Simulation summary

- gas-phase reaction [W(OMe)5]2 → 2 W(OMe)5: PBE0-D3(BJ) (remark: not checked against measurements; a ground state's spin is unsure) dissociation enthalpy at 298 K 145.1 kJ/mol, reaction entropy at 298 K and 1 bar 258 J/(mol K)